Computed values

When the (101) surface of Sr₂La₄Sn₃O₂ [I4/mmm] (4.8-Å-thick slab) is calculated with r2SCAN-L, the EA is 2.2 eV.
We ran r²SCAN on an atomically thin sheet of P₂WO₈ and found that its EA is 8.1 eV.
When the (100) surface of Pb₂CdS₃ [Immm] (4.0-Å-thick slab) is calculated with TPSS, the EA is 2.8 eV.
When a neutral Se-site vacancy (VSe) in a sheet of Hf₃S₂SeTe₃ (cell size N_atoms = 36) is calculated with HSE12 (remark: doubtful: the k-mesh, or the interpolation on it, may be too coarse), the EA is 4.3 eV.
We ran r²SCAN on a neutral S antisite on the Pt site (SPt) in a sheet of Hf₂Pt₂S₃Se₅ (cell size N_atoms = 36) (remark: doubtful) and found that its EA is 5.0 eV.
When the (010) surface of ZrTiO4 [P2/c] (15.4 Å film) is calculated with LAK, the EA is 4.7 eV.
When a slab model of the (112̄0) surface of Rb₃HCl₂ (approx. thickness: 9 Å, orientation: {110} (parent cubic basis), substitution: Cs for outermost Rb) is calculated with HSE, the EA is 0.8 eV.
When an Al-for-Cu substitution (AlCu) in a sheet of Cu₂CrSe₄ (1-in-8 replacement) is calculated with r²SCAN, the EA is 5.2 eV.
We ran HSE on the (010) surface of ordered Sc₂S₂.₅Se₀.₅ [C2/m] (3.7-Å-thick slab) and found that its EA is 4.0 eV.
When the (100) surface of barium thioaluminate [I422] (15.3-Å-thick slab) is calculated with r²SCAN, the EA is 2.5 eV.
We ran rev-vdW-DF2 on an atomically thin sheet of monoclinic gallium(II) telluride [C2/m] (1L nanosheet) and found that its EA is 3.8 eV.
We ran r²SCAN on the (101) surface of AuAlS₂ [P4₂/m] (4.2-Å-thick slab) and found that its EA is 3.9 eV.